DFT results

compound  system  functional  remark  shift in activation energy due to zero-point vibrations [eV]  pre-exponential factor at 300 °C [s⁻¹]
inward hopping of S at the Ru (101̄0) facet  S at 1.4 atoms/nm², initial state the most stable surface site, final state the most stable site 2.15–4.3 Å beneath the surface  rev-vdW-DF2  not checked against measurements; rough, as the saddle is mainly a motion of other atoms; the saddle leads to a state with a displaced host atom  0.01  1.9e+12
inward diffusion of H at the Co/Si-terminated CoSi2(110) surface  the most weakly bound atom of an adsorbed layer of 9.9 H atoms/nm² (8 per cell), with the others left on the surface, from its most stable site on the surface to that up to 2.15 Å deep  rev-vdW-DF2  not checked against measurements; metastable, as a structure with another adatom moved lies lower; rough, as the saddle is mainly a motion of other atoms; the saddle leads to a state with another adatom moved  -0.04  1.1e+13